Calculated properties

formula & space group & system & functional & remark & result \\
\hline
Cd2Zn3Se5 & I-4m2 & +1.2% biaxial strain in the (001) plane & PBEsol & - & hole effective mass (harmonic mean over directions) 0.194 m0; strain energy per atom 1.323 meV/atom; mean in-plane stress σ_∥ (positive = tensile) 0.713 GPa \\
K2PbSnGeS4 & Cm, No. 8 & using the K2PbSnGeSe4 cell parameters & r2SCAN & - & absorption edge at α = 10 μm⁻¹ 1.694 eV; reflectivity R(λ = 589 nm) 26.03 %; n(589 nm) 2.862; k at 589 nm 0.750; n(193 nm) 1.223; k at 193 nm 1.733 \\
ScGa2AlN4 & Pm, No. 6 & [100], [010] shear strain component = +6.75% & PBEsol & doubtful & hole effective mass (harmonic mean over directions) 1.383 m0 \\
Ag8CuBi3 & P3m1, No. 156 & - & HISS & doubtful & DOS within ~0.4 eV of E_F 0.308 states/eV per atom \\